DFT results

ordered Hf₀.₅Ti₀.₅VO₄ [No. 1]
functional: DFT (PBE)
remark: doubtful: it includes the strain energy of another functional's geometry
TiVO₄–HfVO₄ mixing energy (Pc endmembers as reference): -3.405 meV per atom